Rh(acac)(cod) adsorbed on Rh(111) precovered with 23.5 B per nm² (1.57 nm² cell, acac: acetylacetonate, cod: 1,5-cyclooctadiene) was studied in rev-vdW-DF2 (remark: the surface itself rearranges; an adsorbed state may be short-lived; the layer has a lower arrangement that the search missed; the search may have missed a lower arrangement of the layer), where its q_ads (Bader) equals -0.64 e, its adsorption-induced work function change equals -1.15 eV and its largest harmonic frequency of the adsorbed species equals 3057 1/cm.
Cu(CH3C(O)CHC(CH2)O) adsorbed on Al/Cu-terminated η2-CuAl(001) (axes b < c < a) was studied in rev-vdW-DF2, where its q_ads (Bader) equals -1.81 e, its ΔWF on adsorption, 1.23 nm² per adsorbate equals -0.49 eV and its largest harmonic frequency of the adsorbed species equals 3097 1/cm.